Computed values

Ti4C3 [C2/m, #12] by r2SCAN => mass per unit volume 4.65 g/cm3, E_hull (compound itself excluded from the hull) 11 meV atom⁻¹, cohesion energy 6.88 eV/atom, DOS at the Fermi level 0.37 per eV per atom
PbGeBr2Cl2 [P1, #1] by rev-vdW-DF2 => mass per unit volume 4.75 g/cm3
Pb2ZnCdK4 [C2/m, #12] by r²SCAN+rVV10 => mass per unit volume 4.26 g/cm3, E_hull (compound itself excluded from the hull) 11 meV atom⁻¹, cohesion energy 1.83 eV/atom
Ca2Si [Fm-3m] by r2SCAN => mass per unit volume 1.96 g/cm3, E_hull (compound itself excluded from the hull) -43 meV atom⁻¹, cohesion energy 3.49 eV/atom; vs measured: Ca2Si (Pnma): density = 2.12 g/cm³ (X-ray density)
Sr4Zr3C10N20 [Pc, #7] by r2SCAN => mass per unit volume 2.74 g/cm3, E_hull (compound itself excluded from the hull) 27 meV atom⁻¹, cohesion energy 6.07 eV/atom
ZrHfN2Se [P-3m1, #164] by r2SCAN => mass per unit volume 8.27 g/cm3, E_hull (compound itself excluded from the hull) 1 meV atom⁻¹, cohesion energy 6.72 eV/atom
Zr5Li8S14 [C2/m, #12] by r2SCAN => mass per unit volume 3.19 g/cm3, E_hull (compound itself excluded from the hull) 23 meV atom⁻¹, cohesion energy 4.77 eV/atom
Cu2Pd3Se4 [P21/c] by r2SCAN => mass per unit volume 7.91 g/cm3, E_hull (compound itself excluded from the hull) 26 meV atom⁻¹, cohesion energy 3.64 eV/atom, DOS at the Fermi level 0.15 per eV per atom; vs measured: density = 8.02 g/cm³ (jagueite, natural, slightly Ag-bearing, X-ray density)
Ti2CN [Fd-3m, #227] by r2SCAN => mass per unit volume 5.16 g/cm3, E_hull (compound itself excluded from the hull) 7 meV atom⁻¹, cohesion energy 6.94 eV/atom, DOS at the Fermi level 0.32 per eV per atom
HfTaMo [Imma] by PBEsol => mass per unit volume 13.69 g/cm3, DOS at the Fermi level 0.98 per eV per atom
LiInI [C2/m] by r2SCAN => mass per unit volume 4.59 g/cm3, E_hull (compound itself excluded from the hull) 93 meV atom⁻¹, cohesion energy 2.58 eV/atom, DOS at the Fermi level 0.19 per eV per atom
AcTlTe2 [P6_3/mmc, #194] by r²SCAN+rVV10 => mass per unit volume 7.12 g/cm3, E_hull (compound itself excluded from the hull) 39 meV atom⁻¹, cohesion energy 4.11 eV/atom
AgPaLi4Si3 [Pmm2, #25] by r2SCAN => mass per unit volume 5.18 g/cm3, E_hull (compound itself excluded from the hull) 45 meV atom⁻¹, cohesion energy 3.58 eV/atom, DOS at the Fermi level 0.36 per eV per atom
Ga2InAu2 [P6_3/mmc, #194] by r2SCAN => mass per unit volume 10.68 g/cm3, E_hull (compound itself excluded from the hull) -18 meV atom⁻¹, cohesion energy 3.25 eV/atom, DOS at the Fermi level 0.32 per eV per atom
CsPO2Se [P-1, #2] by r²SCAN+rVV10 => mass per unit volume 3.82 g/cm3, E_hull (compound itself excluded from the hull) 37 meV atom⁻¹, cohesion energy 4.40 eV/atom
CaBeAs2 [I4/mmm] by r2SCAN => mass per unit volume 4.34 g/cm3, E_hull (compound itself excluded from the hull) 32 meV atom⁻¹, cohesion energy 3.68 eV/atom, DOS at the Fermi level 0.14 per eV per atom